Simulation summary

amorphous SiO2 surface carrying 4.1 × 10¹⁴ OH/cm², band of the Si-O stretch of OH bonded to Si (mixed with the motion of the slab's own bonds; the lower in wavenumber of 2 such; one mode per cell) at the reacting site before the step O-H* + Si(nPr)Cl3 → O-Si(nPr)Cl2* + HCl, A_cell = 1.5 nm² | rev-vdW-DF2 (remark: not checked against measurements; one small patch, and a learned potential made the glass; less sure, as it couples to atoms that were held) | IR intensity per cell from the dynamic dipole normal to the surface: 1.5 km/mol
hydroxylated monoclinic HfO2(-111) slab carrying 2.3 bridging and 2.3 terminal OH groups per square nanometer, band of the Zn-C stretch of CH2 bonded to C and Zn (one mode per cell) at the reacting site after the step O-H* + ZnEt2 → O-ZnEt* + C2H6, A_cell = 1.3 nm² | r2SCAN+rVV10 (remark: not checked against measurements; the product may have lower forms) | IR intensity per cell from the dynamic dipole normal to the surface: 3.6 km/mol
NH2/NH-terminated β-Si3N4(0001) (6.0 NH2 nm⁻², 6.0 NH nm⁻²), band of the bend of NH bonded to two Si (the highest in wavenumber of 4 such; one mode per cell) at the reacting site after the step N-HfCl3* + NH3 → N-HfCl2(NH2)* + HCl (earlier: HfCl4 binds at N-H and loses Cl as HCl), A_cell = 1.5 nm² | r2SCAN+rVV10 (remark: not checked against measurements; the product may have lower forms) | IR intensity per cell from the dynamic dipole normal to the surface: 0.0 km/mol
hydroxylated α-Al2O3(0001), with 15.3 bridging OH per nm², band of the rock of CH3 bonded to N (mixed with the bend of OH bonded to two Al; the 2nd highest in wavenumber of 3 such; 2 modes per cell) at the reacting site after the step O-H* + SiMe2(NMe2)2 → O-SiMe2(NMe2)* + HNMe2, 1.4 nm² cell | DFT-PBEsol (remark: not checked against measurements; the product may have lower forms; rough, from few k-points) | infrared band strength per cell, summed over the two in-plane axes: 42 km/mol
otherwise H-covered Si(110), band of the Si-H stretch of SiH bonded to three Si (one mode per cell) at the reacting site after the step Si2H6(g) → Si2H5* + H* (at two bonded surface atoms (bare Si and bare Si)), 1.3 nm² cell | rev-vdW-DF2 (remark: not checked against measurements; the product may have lower forms) | IR intensity per cell from the dynamic dipole normal to the surface: 4.4 km/mol
bare AlN(10-10), band of the skeletal bend at Al bonded to four N (mixed with the rock of CH3 bonded to Al and Si; symmetric Si-C stretch of CH3 bonded to Si; the higher in wavenumber of 2 such; one mode per cell) at the reacting site after the step SiMe3(NMe2) → SiMe3* + NMe2*, 0.9 nm² cell | rev-vdW-DF2 (remark: not checked against measurements; the product may have lower forms; less sure, as it couples to atoms that were held) | IR intensity per cell from the dynamic dipole normal to the surface: 0.1 km/mol
clean Si0.5Ge0.5(001)-2×1, band of the umbrella of SiH3 bonded to Si (one mode per cell) at the reacting site after the step SiH4(g) → SiH3* + H* (at the two atoms of one dimer (bare Si and bare Si)), A_cell = 2.5 nm² | DFT-PBEsol (remark: not checked against measurements; the product may have lower forms) | IR intensity per cell from the dynamic dipole normal to the surface: 100 km/mol
bare (0001)-oriented Ru, band of the skeletal bend at CH bonded to two C and Ru (mixed with the skeletal bend at C bonded to two C and N; 2 modes per cell) at the reacting site after the step aniline → NHPh* + H* (aniline dissociates at a bond to H), A_cell = 1.0 nm² | DFT-PBEsol (remark: not checked against measurements; the product may have lower forms) | IR intensity per cell from the dynamic dipole normal to the surface: 0.5 km/mol
H/Ge(110) (H-capped everywhere but the reacting site), band of the antisymmetric stretch of H bonded to Ge and Si (one mode per cell) at the reacting site after the step SiH3* → SiH* + H2(g) (at two bonded surface atoms (Ge-SiH3 and Ge-H)), A_cell = 1.4 nm² | r2SCAN+rVV10 (remark: not checked against measurements; this method's intensities are noisy on Si and Ge, and weak ones by twofold or more; the product may have lower forms) | IR intensity per cell from the dynamic dipole normal to the surface: 29 km/mol
otherwise H-terminated 4H-SiC(11-20), band of the umbrella of SiH3 bonded to C (mixed with the bend of SiH bonded to three C; one mode per cell) at the reacting site after the step SiH4(g) → SiH3* + H* (at two bonded surface atoms (bare Si and bare C)), A_cell = 1.1 nm² | rev-vdW-DF2 (remark: not checked against measurements; the product may have lower forms) | IR intensity per cell from the dynamic dipole normal to the surface: 37 km/mol
H-covered In0.5Ga0.5P(001)-2×2, band of the antisymmetric P-H stretch of PH2 bonded to P (one mode per cell) at the reacting site after the step PH3(g) + H* → PH2* + H2(g) (at a surface P atom; with one H on each dimer), A_cell = 1.3 nm² | DFT-PBEsol (remark: not checked against measurements; the product may have lower forms) | IR intensity per cell from the dynamic dipole normal to the surface: 0.8 km/mol